DFT results

According to r2SCAN, substitutional beryllium on an tungsten site in a-W$_{4}$N (average over sites) (remark: a learned potential made the glass) has a Be magnetic moment of 0 Bohr magnetons and a NN distance around Be of 2.12 angstrom.